Simulation summary

silicon carbide (SiC) in F4̄3m, Cr_Si at the Si core of the Lomer edge dislocation, Burgers vector 1/2⟨110⟩, line along ⟨110⟩, glide plane (001), core structure: 5/7 ring, one defect per 12.3 Å of line; HSE06 on r²SCAN geometries (remark: not checked against measurements; the crystal between the cell's cores is strongly sheared); equilibrium charge state q at the dislocation core for EF = E_VBM + Eg/2: 0.00 e; ground-state charge of the defect in bulk material away from the dislocation, EF at the middle of the band gap: 0.00 e; (0/-1) transition level above the bulk valence band maximum for the defect at the dislocation core: 1.53 eV; +1/0 charge-state transition energy in the bulk crystal, away from the dislocation, referenced to the bulk valence band edge: 0.12 eV
indium(III) phosphide (InP) in F4̄3m, Sb_P substitutional defect at a 90° Shockley partial with In core, Burgers vector 1/6⟨112⟩, line along ⟨110⟩, glide plane (111), core structure: glide set, with the double-period reconstruction, one defect per 16.7 Å of line; HSE06 on r²SCAN geometries (remark: not checked against measurements); ground-state charge of the core-segregated defect, Fermi level 64% of the gap above the valence band edge: 2 e; lowest-formation-energy charge state in the bulk crystal, EF − EV = 64% of Eg: 0.00 e